DFT results

crystal; symmetry; case; theory; remark; result
the gas-phase dissociative ionization e⁻ + MnCpF → MnCp⁺ + F + 2 e⁻; -; -; r2SCAN-D4//ωB97X-D3(BJ); not checked against measurements; thermochemical threshold energy at 0 K 12.26 eV
hexagonal Al5W; P6_322, No. 182; -; PBEsol + Boltzmann transport; the same calculation in r2SCAN missed its lab check; "phonon-limited resistivity at 673 K (along a) 24.7 μΩ cm; phonon-limited resistivity at 673 K (along c) 37.5 μΩ cm; phonon-limited resistivity at 673 K (averaged over directions) 27.8 μΩ cm"
bare W(110) slab; -; "reaction [S]* + Mo(CO)6 → [S]Mo(CO)5* + CO at a full inhibitor layer of benzenethiol (bound by PhSH → C6H5* + S* + ½ H2; 2.0 per nm²), 1.48 nm² supercell"; r2SCAN+rVV10; not checked against measurements; "reaction energy (from the separated reactants to the adsorbed products) -1.49 eV; reaction energy (from the separated reactants to the separated products) 0.32 eV"
amorphous indium gallium zinc oxide with an atomic ratio of In:Ga:Zn = 2:1:1; -; O atom (bonded to 2 In and 2 Zn at 1.94 to 2.25 Å), quenched, defect-free, sample ID 2; HSE06 on r2SCAN geometries; "such values missed their lab check; a learned potential made the glass"; quadrupole coupling C_Q of ¹⁷O -1.04 MHz
gas-phase dissociative electron attachment e⁻ + SnH(OMe) → Sn(OMe) + H⁻; -; -; ωB97M-V//ωB97X-D3(BJ); not checked against measurements; thermochemical threshold energy at 0 K 1.92 eV
3C-SiC; F-43m; interstitial N, 3C polytype, charge 0, spin 1/2, about C2v symmetry; PBEsol on HSE06 geometries; -; "net spin on all the C atoms 0.79 electrons; net spin on all the N atoms 0.07 electrons; net spin on all the Si atoms 0.14 electrons"
hydroxylated α-Al2O3(0001) with 15.3 bridging OH/nm²; -; reaction O-H* + SiMe3(OMe) → O-SiMe3* + MeOH (first ligand exchange), 1.37 nm² surface cell; HSE06-D3(BJ)//r2SCAN+rVV10; not checked against measurements; "adsorption energy before reaction (negative if bound) -0.80 eV; reaction energy (from the separated reactants to the separated products) 1.44 eV; reaction energy (from the separated reactants to the separated products, at the best site found) -0.19 eV; reaction energy (from the separated reactants to the adsorbed products, before desorption) 0.75 eV; desorption energy of the gaseous product 0.70 eV"
cubic In3AlAs4; P-43m, No. 215; substitutional antimony impurity at the aluminum site, atomically ordered alloy, each species in equilibrium with its pure elemental phase; rev-vdW-DF2 with HSE06 band edges; not checked against measurements; "formation energy with Fermi level in mid gap 2.11 eV; most stable charge with Fermi level in mid gap 2 e"
the gas-phase dissociative ionization e⁻ + AlH(NEtMe) → AlH + NEtMe⁺ (rearranged) + 2 e⁻; -; -; CCSD(T)//ωB97X-D3(BJ); not checked against measurements; thermochemical threshold energy at 0 K 7.69 eV
amorphous ternary oxide containing gallium and zinc in a mole ratio of 5 to 1; -; Ga atom (bonded to 4 O at 1.80 to 1.98 Å), quenched, defect-free, sample ID 2; r2SCAN meta-GGA; "such values missed their lab check; a learned potential made the glass; the sign means little, as η is near 1"; "quadrupole coupling C_Q of ⁷¹Ga 24.4 MHz; field-gradient asymmetry η 0.96"
gaseous V(NMe2); -; name: (dimethylamido)vanadium; CCSD(T)//ωB97X-D3(BJ); not checked against measurements; "vertical ionization energy 6.27 eV; adiabatic ionization energy 6.12 eV; vertical electron affinity 0.69 eV; adiabatic electron affinity 0.74 eV; anion vertical detachment energy 0.76 eV"
polar orthorhombic (Pca21) ZrO2 with La on 12.5% of the cation sites, Si on 6.25% of the cation sites and compensating vacancies on 3.12% of the O sites; -; stress-free, one quasi-random Zr26La4Si2O62 cell, single domain, axis 1 the long one and 3 along the polarization as counted from fluorite; r2SCAN+rVV10; "not checked against measurements; the polar phase is strongly distorted; functionals disagree widely"; "piezoelectric constant d33 -1.7 pm/V; piezoelectric constant d33,f of a clamped film (along c) -3.62 pm/V"
aluminum nitride; -; substitutional arsenic impurity at the nitrogen site, charge +2, spin 1, about Cs symmetry, nucleus: N with 4 Al at 1.84 to 1.90 Å, 3.28 Å from the atom with the most spin, mean of 2 alike; HSE06 hybrid DFT; -; "isotropic ¹⁴N hyperfine coupling a 2.29 MHz; axial ¹⁴N hyperfine coupling b (A∥ = a + 2b) 1.49 MHz; quadrupole coupling eQVzz/h of ¹⁴N -0.23 MHz; field-gradient asymmetry η 0.51; net spin on the atom (in its Voronoi cell) 0.052 electrons; net s spin on the atom (in its PAW sphere) 0.002 electrons"
monoclinic ZrO2; P21/c; Si on Zr's site, in its lowest form at each charge; DD-r2SCAN; not checked against measurements; "transition level above valence band (+1/0) 1.21 eV; pressure coefficient of the transition level's height above the valence band (+1/0) -40 meV/GPa; pressure coefficient of the transition level's depth below the conduction band (+1/0) 41 meV/GPa"
the reaction POF3* → PF2O* + F* on Ir(111); -; -; rev-vdW-DF2; -; "P-F distance in the transition state (breaking bond) 1.81 Å; magnitude of the transition state's imaginary frequency (rigid slab) 89 cm-1; net Bader charge on the adsorbate in the transition state -0.65 e; zero-point correction to the forward barrier -0.03 eV"
CH3I on the silicon-terminated PtSi(011) surface, Miller index referred to axes b < a < c; -; -; optB88-vdW//rev-vdW-DF2; the same calculation in rev-vdW-DF2 missed its lab check; "adsorption energy (negative if bound) -0.57 eV; formation energy (against CH4(g), HI(g) and H2(g)) 0.06 eV"
the aqueous equilibrium [Ga(H2O)6]³⁺ + C2H3N ⇌ [Ga(C2H3N)(H2O)5]³⁺ + H2O; -; ligand, in any protonation state: acetonitrile; ωB97M-V/SMD//B3LYP-D4 with 12 explicit outer waters plus a DLPNO-CCSD(T) correction found without them; "the same calculation in ωB97M-V/SMD missed its lab check; the method's mean absolute error on like measurements is 2.3 log units; a structure keeps a stray imaginary mode"; log10 of the binding constant at 25 °C -3.5
amorphous TiO2 with 4.1 OH per 100 Å² of surface; -; "MoCl5 adsorbed on a full inhibitor layer of trimethoxy(propyl)silane (bound by Si(nPr)(OMe)3 + H* → SiC5H13O2* + CH4O; 2.0 per nm²), 1.46 nm² supercell"; transition-state theory on optB88-vdW//r2SCAN+rVV10; "not checked against measurements; one patch of a glass that a learned potential made; with estimated vibrations"; "Arrhenius activation energy of molecular desorption (400 °C) 0.83 eV; log10 of the rate constant of molecular desorption in s⁻¹ (250 °C) 8.6; log10 of the rate constant of molecular desorption in s⁻¹ (400 °C) 10.4; log10 of the rate constant of molecular desorption in s⁻¹ (550 °C) 11.5"
nitrogen-containing SiO2 on the ±(0001) surfaces of 4H-SiC; -; "Si atom (bonded to 1 O at 1.65 Å and 3 C at 1.87 to 1.88 Å; 0.7 Å into the 4H-SiC from the interface at the Si face (0001) of 4H-SiC) in a stack"; r2SCAN ΔSCF on HSE06 geometries; "atoms' shifts narrowly missed their lab check; one small model of the interface; the frozen core made Si's shifts 12% too large in test molecules"; core-level Si 2p binding-energy shift (relative to the mean line inside the 4H-SiC) 0.51 eV
bare a-InGaZnO4; -; "surface Ga atom (bonded to 3 O, and to O of the adsorbate; 2.0 Å below the adsorbate-free surface's top heavy atom) beside reacted MoO2Cl2 (split into ClMoO2 (on Ga and O) and Cl (on Zn)), coverage 0.86 × 10¹⁴ cm⁻²"; HSE06 ΔSCF on r2SCAN+rVV10 geometries; "its lab check passed, but had no case like this; one small patch, and a learned potential made the glass; other products may be lower"; core-level Ga 2p3/2 binding-energy shift (relative to the substrate's own line) 0.65 eV
rutile TiO2 with 2 Gd for Ti and 1 O vacancy in 12 formula units; -; lowest arrangement found, stress-free, space group P1, the ideal rutile cell's axes a ≤ b; r2SCAN+rVV10; "not checked against measurements; the rutile cell is partly reconstructed; the rutile cell can't hold a distortion that may lower it; undoped rutile TiO2 comes out much too soft; includes local shifts around the defects"; "mean polar displacement of Ti along a 0.031 Å; mean polar displacement of Ti along b 0.056 Å; mean polar displacement of Ti along c 0.011 Å"
bare, unpassivated (110) NiAl; -; "surface Al atom (bonded to 6 Ni and 2 Al, and to F of the adsorbate; 0.1 Å above the adsorbate-free surface's top heavy atom) beside reacted hexafluorobutadiene (split into 2 × F (on Al) and C4F4 (on Al and Ni)), coverage 1.08 × 10¹⁴ cm⁻²"; r2SCAN ΔSCF on r2SCAN+rVV10 geometries; "its lab check passed, but had no case like this; its calibration, in a metal, may not carry over; other products may be lower"; core-level Al 2p3/2 binding energy (from the Fermi level, calibrated to one measured line) 72.85 eV
wet-etch step in which aqueous OH⁻ breaks the Si-O bond of the SiO2 cluster model Si(OH)3-OSiH3; -; extra explicit waters: 4, etchant: 1 M, mechanism: associative; ωB97M-V/SMD//B3LYP-D4; "this method missed its lab check; the change with temperature is unreliable"; "Gibbs energy barrier at 80 °C (largest rise from the reactants or any minimum reached first) 62.8 kJ/mol; log10 of the Eyring rate per bond in s⁻¹ (80 °C, 1 mol/L of etchant) 3.6"
hafnium oxide; -; O primary knock-on atom (PKA), baddeleyite structure, monoclinic angle β = 99°, a < b < c, 0 K, cell size 192 atoms, knock-on atom 4-coordinated by hafnium, initial kinetic energy 24.8 eV, directed about 3° from [010] and 48° from one of its outward bond vectors, recoil axis offset 0.4 Å from the oxygen atom 2.7 Å ahead, single simulation; r2SCAN molecular dynamics; may be off, as a trajectory didn't conserve energy well; "distance of the struck atom from its site (at 2.6 fs) 0.45 Å; distance of the struck atom from its site (at 3.91 fs) 0.66 Å; distance of the struck atom from its site (at 5.92 fs) 0.97 Å; distance of the struck atom from its site (at 8.84 fs) 1.36 Å; distance of the struck atom from its site (at 12.27 fs) 1.74 Å; distance of the struck atom from its site (at 18.71 fs) 2.29 Å"